Relaxed structures from a DFT study of interstitial Na at the Si core of the Frank partial of vacancy type in SiC (P63mc)

They can include metastable forms and reference structures, such as a clean host or a free molecule. Learned potentials proposed many of the starting structures, and made any amorphous part.

The defect in the dipole's cell (C360NaSi360, charge +1), relaxed in r2SCAN:
721
Lattice="15.9459 -19.0004 0.0069 16.0182 19.0004 0.1043 0 0 12.3107" pbc="T T T"
Si 21.265 -10.886 0.046
C 15.931 -9.077 0.032
Si 14.173 -8.367 0.027
Si 19.465 -8.442 0.046
C 14.185 -6.491 0.047
C 21.248 -8.998 0.052
Si 24.795 -8.042 0.069
C 19.463 -6.558 0.061
C 24.793 -6.166 0.07
Si 15.969 -5.933 0.059
Si 21.213 -5.885 0.062
C 16.012 -4.064 0.086
C 21.209 -4.027 0.069
C 10.7 -3.708 0.063
Si 17.772 -3.444 0.084
Si 12.538 -3.336 0.091
C 17.846 -1.571 0.102
Si 16.109 -0.936 0.124
C 16.105 0.928 0.14
C 21.212 0.895 0.108
Si 19.492 1.546 0.117
C 8.988 2.867 0.116
C 14.287 3.411 0.142
C 19.486 3.416 0.112
Si 10.732 3.748 0.144
Si 21.248 3.972 0.101
Si 16.026 4.056 0.124
C 10.689 5.608 0.11
Si 7.123 5.748 0.067
C 21.278 5.836 0.099
C 16.009 5.93 0.107
Si 12.458 6.376 0.109
Si 17.77 6.566 0.098
C 7.128 7.656 0.066
C 12.467 8.256 0.093
C 17.768 8.46 0.086
Si 10.66 8.683 0.086
Si 15.993 9.074 0.087
C 10.661 10.569 0.071
C 12.68 -1.511 0.165
Si 10.972 -0.868 0.22
Si 14.374 1.55 0.175
C 11.037 0.92 0.277
Si 9.219 1.026 0.391
Si 6.364 0.229 1.228
C 7.994 -3.321 1.412
Si 4.464 -2.307 1.431
C 4.501 -0.358 1.36
C 16.804 -16.748 1.494
C 18.628 -14.198 1.53
C 13.241 -14.029 1.525
Si 15.05 -13.479 1.53
C 9.73 -11.108 1.533
Si 13.286 -10.821 1.547
C 7.943 -8.392 1.512
Si 11.509 -8.147 1.546
C 6.162 -5.678 1.486
Si 7.967 -5.227 1.47
C 2.633 -2.903 1.463
Si 25.421 -2.935 1.55
Si 0.834 0.33 1.456
C 6.356 2.286 1.484
Si 2.686 2.883 1.484
Si 20.416 -13.517 1.553
C 15.044 -11.569 1.551
C 20.404 -11.589 1.577
Si 18.61 -10.997 1.565
C 18.593 -9.101 1.58
C 13.262 -8.933 1.56
C 23.921 -8.745 1.605
Si 16.823 -8.46 1.577
Si 22.114 -8.308 1.594
C 16.83 -6.573 1.596
C 22.108 -6.436 1.603
C 11.511 -6.267 1.559
Si 18.593 -5.946 1.602
Si 13.329 -5.832 1.588
Si 23.853 -5.705 1.602
C 18.621 -4.074 1.621
C 13.385 -3.984 1.626
C 23.806 -3.866 1.601
Si 15.167 -3.42 1.63
Si 20.365 -3.423 1.618
Si 9.812 -3.011 1.605
C 29.132 -2.945 1.595
C 20.447 -1.562 1.631
Si 23.808 -1.083 1.571
Si 18.691 -0.943 1.645
C 30.937 -0.3 1.59
C 23.912 0.744 1.632
Si 27.704 0.682 1.572
Si 22.075 1.439 1.643
C 27.369 2.527 1.613
Si 29.25 3.065 1.615
Si 8.042 3.31 1.631
C 22.101 3.3 1.639
Si 23.878 3.777 1.628
C 8.033 5.221 1.617
C 23.93 5.627 1.628
C 18.64 5.927 1.639
Si 25.75 5.995 1.63
Si 9.779 6.099 1.642
Si 15.125 6.536 1.644
Si 20.415 6.5 1.632
C 9.797 7.985 1.627
Si 7.982 8.374 1.607
C 15.122 8.424 1.629
C 20.418 8.384 1.623
Si 23.992 8.719 1.625
Si 13.328 8.941 1.629
Si 18.656 9.071 1.623
C 13.316 10.846 1.614
C 18.642 10.972 1.611
Si 11.507 11.301 1.609
Si 22.2 11.411 1.61
Si 16.86 11.628 1.611
C 11.49 13.229 1.602
C 16.843 13.553 1.599
Si 13.226 14.067 1.598
Si 18.643 14.169 1.59
Si 15.002 16.75 1.585
C 15.261 -1.556 1.666
Si 13.536 -0.915 1.7
C 13.556 0.927 1.728
C 18.657 0.921 1.658
Si 16.93 1.56 1.676
C 11.675 3.324 1.694
C 16.887 3.437 1.664
Si 13.406 3.991 1.679
Si 18.634 4.052 1.65
C 13.37 5.843 1.652
C 9.943 -1.178 1.789
Si 11.82 1.508 1.79
C 8.76 -0.069 2.042
C 7.282 -0.563 2.615
Si 7.18 -2.513 2.907
Na 25.961 -0.821 2.902
Si 3.586 0.307 2.935
C 14.074 -16.673 3.048
Si 15.911 -16.081 3.043
C 8.827 -5.953 3.026
Si 5.313 -4.951 3.018
C 5.346 -3.006 2.98
C 1.739 -0.324 2.984
C 3.599 2.239 3.014
Si 5.416 2.909 3.033
C 15.928 -14.165 3.065
Si 17.728 -13.55 3.073
Si 12.385 -13.291 3.074
C 17.721 -11.636 3.099
C 12.385 -11.385 3.083
Si 15.946 -10.968 3.095
Si 21.265 -10.886 3.123
Si 10.636 -10.569 3.074
C 15.931 -9.076 3.11
C 21.248 -8.997 3.128
C 10.597 -8.68 3.079
Si 14.173 -8.366 3.104
Si 19.466 -8.441 3.124
Si 24.794 -8.038 3.143
Si 8.843 -7.852 3.05
C 19.465 -6.557 3.14
C 14.185 -6.49 3.124
C 24.79 -6.159 3.141
Si 15.969 -5.933 3.138
Si 21.215 -5.882 3.146
Si 10.654 -5.572 3.097
Si 26.504 -5.253 3.138
C 10.7 -3.708 3.14
C 26.457 -3.272 3.12
Si 28.222 -2.398 3.14
C 5.39 4.872 3.084
Si 7.123 5.748 3.144
C 7.128 7.656 3.143
C 10.659 10.57 3.148
Si 19.539 11.581 3.148
C 14.15 13.492 3.142
C 19.528 13.503 3.132
Si 15.936 14.181 3.137
C 15.914 16.116 3.126
Si 17.744 16.749 3.108
C 16.013 -4.064 3.165
C 21.218 -4.023 3.159
Si 17.773 -3.444 3.165
Si 22.943 -3.355 3.177
Si 12.538 -3.336 3.169
C 17.847 -1.571 3.188
C 12.68 -1.511 3.243
C 23.048 -1.497 3.219
Si 16.11 -0.937 3.205
Si 21.273 -0.939 3.197
C 28.157 -0.211 3.159
Si 30.071 0.386 3.152
C 16.106 0.928 3.223
C 21.218 0.896 3.186
Si 19.496 1.544 3.193
C 8.988 2.867 3.194
C 24.696 3.121 3.194
Si 26.532 3.329 3.191
C 14.288 3.411 3.22
C 19.487 3.415 3.187
Si 10.732 3.748 3.222
Si 21.25 3.971 3.179
Si 16.027 4.056 3.203
C 26.608 5.24 3.168
C 10.689 5.608 3.188
C 21.279 5.835 3.167
C 16.009 5.93 3.185
Si 23.074 6.322 3.168
Si 12.457 6.376 3.187
Si 17.77 6.567 3.177
C 23.077 8.197 3.163
C 12.466 8.257 3.171
C 17.768 8.46 3.164
Si 10.659 8.683 3.164
Si 21.321 8.95 3.161
Si 15.992 9.074 3.165
C 21.303 10.841 3.15
C 15.975 10.98 3.153
Si 14.177 11.547 3.152
Si 10.972 -0.868 3.298
Si 14.375 1.55 3.256
C 11.037 0.92 3.356
Si 24.266 1.364 3.425
Si 9.219 1.026 3.469
Si 6.363 0.229 4.307
C 4.501 -0.358 4.439
Si 7.966 -5.227 4.548
C 7.994 -3.32 4.489
C 2.632 -2.903 4.542
Si 4.463 -2.307 4.51
Si 0.826 0.329 4.54
C 16.802 -16.749 4.573
C 18.627 -14.199 4.608
C 13.245 -14.03 4.604
Si 15.044 -13.48 4.61
Si 20.415 -13.517 4.631
C 15.046 -11.568 4.629
C 9.734 -11.097 4.611
Si 18.61 -10.997 4.644
Si 13.289 -10.819 4.625
C 13.262 -8.931 4.637
C 7.943 -8.39 4.59
Si 11.509 -8.147 4.623
C 11.511 -6.266 4.636
C 6.161 -5.678 4.563
C 6.355 2.285 4.562
Si 2.684 2.882 4.563
C 20.404 -11.589 4.654
C 18.593 -9.1 4.659
C 23.923 -8.744 4.681
Si 16.824 -8.459 4.655
Si 22.113 -8.312 4.674
C 16.831 -6.572 4.674
C 22.108 -6.445 4.683
Si 18.594 -5.945 4.682
Si 13.329 -5.833 4.666
Si 23.856 -5.728 4.691
C 18.622 -4.074 4.701
C 13.385 -3.984 4.704
C 23.827 -3.911 4.698
Si 15.167 -3.42 4.709
Si 20.366 -3.419 4.705
Si 9.811 -3.011 4.683
Si 25.456 -2.98 4.706
C 29.125 -2.939 4.688
C 15.26 -1.556 4.745
C 20.441 -1.561 4.731
Si 18.693 -0.941 4.732
C 30.932 -0.304 4.68
C 25.287 0.446 4.716
C 18.672 0.923 4.739
Si 22.152 1.509 4.699
C 27.387 2.546 4.71
Si 29.213 3.047 4.704
Si 8.041 3.31 4.708
C 16.89 3.437 4.741
C 22.091 3.364 4.723
Si 23.875 3.824 4.738
Si 18.639 4.05 4.73
C 8.032 5.221 4.695
C 23.934 5.661 4.717
C 13.37 5.843 4.729
C 18.641 5.926 4.716
Si 25.757 6.009 4.715
Si 9.779 6.099 4.72
Si 15.125 6.536 4.722
Si 20.418 6.496 4.711
C 9.797 7.985 4.705
Si 7.983 8.375 4.684
C 15.121 8.424 4.707
C 20.419 8.382 4.7
Si 23.992 8.721 4.703
Si 13.328 8.942 4.707
Si 18.657 9.071 4.701
C 13.315 10.847 4.692
C 18.642 10.972 4.689
Si 11.506 11.304 4.683
Si 22.2 11.412 4.687
Si 16.86 11.628 4.689
C 11.487 13.235 4.671
C 16.842 13.554 4.677
Si 13.222 14.074 4.682
Si 18.642 14.17 4.668
Si 14.996 16.751 4.669
Si 24.135 -1.102 4.754
Si 13.536 -0.915 4.779
Si 27.235 0.609 4.758
C 13.557 0.927 4.807
Si 16.941 1.56 4.756
C 11.676 3.323 4.772
Si 13.406 3.991 4.756
C 9.942 -1.178 4.867
Si 11.821 1.508 4.869
C 8.759 -0.069 5.12
C 7.282 -0.563 5.693
Si 7.18 -2.513 5.985
Si 3.582 0.306 6.013
C 14.061 -16.686 6.124
Si 15.893 -16.091 6.12
C 15.924 -14.17 6.142
Si 12.392 -13.286 6.15
Si 8.844 -7.85 6.128
C 8.827 -5.952 6.104
Si 5.312 -4.951 6.096
C 5.346 -3.006 6.058
C 1.735 -0.325 6.064
C 3.597 2.237 6.092
Si 5.414 2.909 6.111
Si 17.723 -13.554 6.151
C 17.72 -11.638 6.176
C 12.389 -11.379 6.161
Si 15.946 -10.967 6.173
Si 21.265 -10.887 6.201
Si 10.639 -10.566 6.153
C 15.931 -9.075 6.188
C 21.248 -9 6.207
C 10.598 -8.677 6.157
Si 14.173 -8.366 6.182
Si 19.468 -8.439 6.202
Si 24.797 -8.045 6.225
C 19.47 -6.553 6.218
C 14.185 -6.49 6.202
C 24.798 -6.175 6.225
Si 15.97 -5.932 6.216
Si 21.223 -5.876 6.224
Si 10.654 -5.572 6.175
Si 26.514 -5.264 6.227
C 16.013 -4.063 6.243
C 21.233 -4.011 6.236
C 10.7 -3.708 6.218
Si 17.773 -3.442 6.244
Si 12.537 -3.336 6.246
Si 22.967 -3.334 6.241
C 26.484 -3.324 6.223
Si 28.161 -2.329 6.224
C 28.109 -0.256 6.228
Si 29.994 0.364 6.221
C 24.725 3.102 6.247
C 5.389 4.872 6.162
C 26.615 5.261 6.249
Si 7.122 5.747 6.222
C 7.128 7.655 6.221
C 23.076 8.206 6.244
C 12.468 8.255 6.249
C 17.768 8.46 6.242
Si 10.661 8.682 6.241
Si 21.32 8.952 6.239
Si 15.992 9.075 6.243
C 10.663 10.567 6.225
C 21.302 10.843 6.228
C 15.974 10.98 6.23
Si 14.175 11.548 6.23
Si 19.538 11.582 6.225
C 14.147 13.493 6.221
C 19.527 13.504 6.209
Si 15.933 14.183 6.215
C 15.91 16.116 6.206
Si 17.739 16.749 6.186
C 17.846 -1.57 6.268
C 12.678 -1.511 6.32
C 23.118 -1.441 6.267
Si 16.111 -0.936 6.284
Si 21.32 -0.913 6.257
C 16.113 0.928 6.301
C 21.269 0.909 6.26
Si 24.479 1.26 6.326
Si 19.533 1.541 6.271
Si 14.379 1.55 6.333
C 8.988 2.867 6.272
Si 26.551 3.347 6.256
C 14.289 3.411 6.297
C 19.49 3.415 6.268
Si 10.732 3.748 6.3
Si 21.25 3.975 6.267
Si 16.028 4.055 6.28
C 10.689 5.608 6.265
C 21.278 5.842 6.254
C 16.009 5.93 6.262
Si 23.073 6.334 6.253
Si 12.458 6.376 6.265
Si 17.771 6.566 6.254
Si 10.97 -0.868 6.375
C 11.036 0.92 6.433
Si 9.218 1.026 6.546
Si 6.362 0.229 7.384
C 4.5 -0.358 7.516
C 6.161 -5.677 7.641
Si 7.966 -5.226 7.625
C 7.994 -3.321 7.567
C 2.631 -2.904 7.62
Si 4.462 -2.308 7.587
Si 0.807 0.326 7.614
C 6.355 2.285 7.64
Si 2.678 2.879 7.64
C 16.796 -16.752 7.65
C 18.625 -14.201 7.686
C 13.246 -14.032 7.681
Si 15.042 -13.483 7.686
Si 20.414 -13.518 7.708
C 15.046 -11.569 7.707
C 20.403 -11.59 7.732
C 9.733 -11.094 7.689
Si 18.609 -10.998 7.721
Si 13.29 -10.818 7.703
C 18.594 -9.1 7.736
C 13.262 -8.93 7.715
Si 16.824 -8.459 7.732
C 7.943 -8.386 7.668
Si 11.509 -8.146 7.702
C 11.511 -6.266 7.714
Si 13.329 -5.833 7.743
C 30.913 -0.305 7.748
Si 18.641 14.17 7.746
Si 14.979 16.755 7.744
C 23.923 -8.75 7.76
Si 22.114 -8.312 7.75
C 16.833 -6.571 7.752
C 22.111 -6.444 7.759
Si 18.597 -5.941 7.758
Si 23.859 -5.72 7.763
C 18.629 -4.069 7.776
C 13.384 -3.985 7.781
C 23.835 -3.901 7.768
Si 15.164 -3.42 7.785
Si 20.376 -3.409 7.776
Si 9.811 -3.011 7.76
Si 25.477 -2.967 7.766
C 29.111 -2.929 7.759
C 15.255 -1.556 7.82
C 20.467 -1.55 7.792
Si 24.219 -1.081 7.785
Si 18.71 -0.94 7.802
C 25.359 0.434 7.777
Si 27.228 0.536 7.777
C 18.69 0.923 7.814
Si 22.248 1.473 7.806
Si 16.952 1.56 7.832
C 27.389 2.531 7.777
Si 29.203 3.037 7.772
Si 8.041 3.31 7.786
C 11.676 3.323 7.849
C 22.11 3.339 7.796
C 16.891 3.437 7.819
Si 23.889 3.798 7.788
Si 13.407 3.99 7.833
Si 18.639 4.049 7.806
C 8.032 5.221 7.773
C 23.94 5.648 7.785
C 13.371 5.843 7.806
C 18.64 5.927 7.794
Si 25.758 6.011 7.788
Si 9.779 6.099 7.797
Si 15.125 6.535 7.799
Si 20.415 6.502 7.788
C 9.798 7.984 7.782
Si 7.983 8.372 7.762
C 15.123 8.423 7.785
C 20.417 8.387 7.778
Si 23.994 8.726 7.781
Si 13.33 8.94 7.785
Si 18.655 9.072 7.778
C 13.318 10.843 7.77
C 18.641 10.973 7.767
Si 11.51 11.299 7.764
Si 22.2 11.413 7.765
Si 16.859 11.629 7.767
C 11.493 13.22 7.756
C 16.841 13.554 7.755
Si 13.216 14.087 7.758
C 9.942 -1.178 7.945
Si 13.533 -0.915 7.855
C 13.556 0.927 7.883
Si 11.82 1.508 7.945
C 8.759 -0.07 8.197
C 7.282 -0.563 8.771
C 5.346 -3.006 9.135
Si 7.18 -2.513 9.062
C 1.734 -0.326 9.135
Si 3.581 0.305 9.088
C 14.058 -16.69 9.201
Si 15.89 -16.094 9.194
C 15.923 -14.172 9.22
Si 17.722 -13.555 9.228
Si 12.39 -13.29 9.221
C 12.388 -11.381 9.238
Si 15.945 -10.969 9.249
Si 10.639 -10.566 9.23
C 10.598 -8.677 9.236
Si 8.844 -7.85 9.207
C 8.827 -5.952 9.183
Si 5.312 -4.951 9.173
Si 24.487 1.25 9.238
C 3.597 2.237 9.168
Si 5.414 2.908 9.188
C 5.389 4.871 9.239
C 17.719 -11.638 9.254
Si 21.265 -10.888 9.278
C 15.931 -9.076 9.265
C 21.248 -9.001 9.284
Si 14.173 -8.366 9.26
Si 19.468 -8.439 9.279
Si 24.798 -8.047 9.299
C 19.47 -6.553 9.295
C 14.185 -6.49 9.28
C 24.799 -6.178 9.298
Si 15.969 -5.932 9.292
Si 21.224 -5.875 9.298
Si 10.654 -5.572 9.253
Si 26.514 -5.265 9.301
C 16.011 -4.064 9.318
C 21.235 -4.01 9.309
C 10.7 -3.708 9.296
Si 17.77 -3.442 9.315
Si 12.537 -3.336 9.324
Si 22.972 -3.328 9.302
C 26.485 -3.329 9.301
Si 28.159 -2.329 9.3
C 17.84 -1.57 9.331
C 23.135 -1.436 9.308
Si 21.332 -0.914 9.327
C 28.096 -0.267 9.311
Si 29.982 0.36 9.289
C 8.988 2.867 9.349
C 24.722 3.094 9.323
Si 26.551 3.334 9.312
C 19.49 3.415 9.343
Si 21.25 3.974 9.326
C 26.613 5.254 9.323
C 10.689 5.607 9.343
Si 7.122 5.747 9.3
C 21.278 5.842 9.323
C 16.009 5.929 9.34
Si 23.073 6.332 9.317
Si 12.458 6.375 9.342
Si 17.771 6.566 9.331
C 7.128 7.654 9.299
C 23.076 8.205 9.317
C 12.469 8.254 9.326
C 17.768 8.46 9.32
Si 10.661 8.681 9.319
Si 21.32 8.952 9.316
Si 15.992 9.075 9.321
C 10.664 10.564 9.304
C 21.302 10.843 9.306
C 15.974 10.98 9.308
Si 14.175 11.549 9.306
Si 19.538 11.582 9.303
C 14.147 13.495 9.296
C 19.527 13.504 9.287
Si 15.931 14.183 9.292
C 15.907 16.116 9.28
Si 17.737 16.748 9.262
C 12.678 -1.511 9.398
Si 16.108 -0.936 9.354
C 16.11 0.928 9.372
C 21.272 0.91 9.352
Si 19.535 1.541 9.353
Si 14.378 1.551 9.408
C 14.288 3.411 9.375
Si 10.732 3.748 9.377
Si 16.028 4.055 9.357
Si 10.971 -0.868 9.453
C 11.036 0.92 9.51
Si 9.218 1.026 9.624
Si 6.363 0.229 10.461
C 7.994 -3.32 10.645
C 4.5 -0.358 10.592
C 16.8 -16.751 10.726
C 7.943 -8.39 10.746
C 6.162 -5.678 10.719
Si 7.966 -5.226 10.703
C 2.632 -2.904 10.696
Si 4.463 -2.308 10.664
Si 0.824 0.328 10.685
C 6.355 2.285 10.717
Si 2.682 2.881 10.716
C 18.626 -14.2 10.763
C 13.242 -14.037 10.758
Si 15.041 -13.484 10.761
Si 20.415 -13.518 10.786
C 15.044 -11.571 10.784
C 20.403 -11.589 10.81
C 9.733 -11.099 10.766
Si 18.609 -10.998 10.797
Si 13.288 -10.82 10.78
C 18.593 -9.101 10.812
C 13.262 -8.932 10.794
C 23.923 -8.747 10.838
Si 16.823 -8.46 10.809
Si 22.113 -8.313 10.826
Si 11.509 -8.147 10.78
C 16.83 -6.573 10.828
C 22.108 -6.447 10.836
C 11.511 -6.267 10.793
Si 18.593 -5.945 10.834
Si 13.329 -5.833 10.821
Si 23.857 -5.731 10.832
C 18.618 -4.075 10.85
C 23.832 -3.918 10.833
Si 20.36 -3.419 10.841
Si 9.811 -3.011 10.838
Si 25.468 -2.978 10.83
C 29.114 -2.933 10.837
C 20.429 -1.562 10.839
Si 24.186 -1.114 10.84
C 30.93 -0.307 10.812
Si 27.194 0.546 10.827
C 27.38 2.52 10.849
Si 29.201 3.034 10.839
Si 23.875 3.815 10.838
Si 7.983 8.373 10.84
C 13.317 10.843 10.847
C 18.642 10.972 10.844
Si 11.508 11.299 10.842
Si 22.2 11.412 10.843
Si 16.86 11.628 10.844
C 11.491 13.223 10.837
C 16.842 13.553 10.831
Si 13.219 14.081 10.834
Si 18.642 14.169 10.823
Si 14.986 16.749 10.819
C 13.384 -3.984 10.859
Si 15.166 -3.42 10.862
C 15.259 -1.556 10.897
Si 13.535 -0.915 10.932
Si 18.686 -0.941 10.864
C 25.285 0.425 10.855
C 18.669 0.923 10.887
Si 22.151 1.51 10.915
Si 16.938 1.561 10.906
Si 8.041 3.31 10.864
C 11.675 3.323 10.927
C 16.889 3.438 10.896
C 22.089 3.364 10.869
Si 13.406 3.991 10.911
Si 18.638 4.05 10.88
C 8.033 5.221 10.85
C 23.934 5.655 10.852
C 13.371 5.843 10.884
C 18.641 5.927 10.871
Si 25.755 6.007 10.858
Si 9.779 6.099 10.875
Si 15.125 6.535 10.877
Si 20.417 6.496 10.864
C 9.798 7.984 10.86
C 15.122 8.423 10.862
C 20.419 8.382 10.856
Si 23.992 8.721 10.858
Si 13.329 8.94 10.862
Si 18.657 9.071 10.856
C 9.942 -1.178 11.022
C 13.556 0.927 10.959
Si 11.82 1.508 11.022
C 8.759 -0.069 11.275
C 7.282 -0.563 11.848
Si 7.18 -2.513 12.14
C 5.346 -3.006 12.212
C 1.739 -0.324 12.213
Si 3.585 0.306 12.166
Si 24.299 1.336 12.157
C 3.599 2.238 12.245
C 14.069 -16.681 12.276
Si 15.908 -16.085 12.27
C 15.925 -14.168 12.297
Si 17.726 -13.552 12.305
Si 12.384 -13.293 12.294
C 17.72 -11.637 12.331
C 12.385 -11.386 12.316
Si 15.945 -10.969 12.326
Si 10.635 -10.57 12.308
C 10.597 -8.681 12.314
Si 8.843 -7.852 12.284
C 8.827 -5.953 12.26
Si 10.654 -5.572 12.331
Si 5.313 -4.951 12.251
Si 22.931 -3.362 12.343
C 23.016 -1.505 12.299
Si 30.066 0.374 12.349
Si 5.416 2.909 12.266
C 5.39 4.872 12.317
Si 17.743 16.749 12.338
Si 26.511 -5.265 12.379
C 26.474 -3.311 12.374
Si 28.173 -2.359 12.375
Si 21.256 -0.939 12.369
C 28.124 -0.261 12.356
C 24.698 3.109 12.375
Si 26.532 3.328 12.359
C 26.607 5.24 12.4
Si 23.074 6.322 12.398
C 23.077 8.197 12.397
Si 21.321 8.949 12.394
C 21.303 10.841 12.383
C 15.975 10.979 12.386
Si 14.177 11.546 12.382
Si 19.539 11.581 12.381
C 14.15 13.49 12.372
C 19.528 13.503 12.364
Si 15.935 14.181 12.369
C 15.914 16.116 12.356
